formula  system  method  remark  F 1s BE (vs. E<sub>vac</sub> of the adsorbate-free surface, one-point calibration to experiment) [eV]
clean β-Si<sub>3</sub>N<sub>4</sub>(0001) surface  F atom (bonded to C; F-C 1.31 Å) of intact adsorbed octafluorocyclobutane, coverage 0.67 per nm²  HSE06 ΔSCF on r²SCAN+rVV10 geometries  its lab check passed, but had no case like this; the surface is metastable, as it has a lower form; at best metastable, as a reacted form is lower  694.77
pristine (101) facet of anatase TiO<sub>2</sub>  F atom (bonded to C, and to Ti of the surface) of intact adsorbed octafluorocyclobutane, coverage 0.86 per nm²  PBEsol ΔSCF on r²SCAN+rVV10 geometries  its lab check passed, but had no case like this  693.88